SnTaS4 (No. 156) by DFT-r2SCAN → maximum local magnetic moment 0.37 μ_B, saturation magnetisation μ_0M_s 0.00 T, FM stabilisation energy against the most favourable competing order -14 meV per magnetic atom